Computed values

formula, system, method, remark, "centroid of the minority-spin Mn d resonance in the conduction band, measured from the valence band maximum [eV]", minority-spin Mn d conduction-band level bottom above the VBM [eV], "top of the minority-spin Mn d-derived conduction-band states, measured from the valence band maximum [eV]", occupancy of the minority-spin Mn d level in the conduction band [%], fraction of the minority-spin Mn d conduction-band state localized on Mn [%]
"4H-SiC:Mn (P63mc, [Mn] = 3.0×10²¹ cm⁻³, 6.25% of C sites)", "periodic array of neutral dopants, site beside 4 Si (hexagonal), at the undoped r2SCAN lattice, site symmetry m, no spin-orbit coupling", LAK on r2SCAN geometries, "not checked against measurements; another form is close in energy, and other methods may prefer it", 4.23, 2.57, 6.21, 0.0, 48
crystalline silicon (Fd-3m) doped to 1.5×10²¹ cm⁻³ with substitutional manganese (3.12 atomic percent), "periodic array of neutral dopants, at the undoped r2SCAN lattice, no spin-orbit coupling", TASK on r2SCAN geometries, not checked against measurements; its carriers are neither clearly free nor bound; the valence band edge is ill-defined, 2.18, 1.05, 3.90, 0.0, 52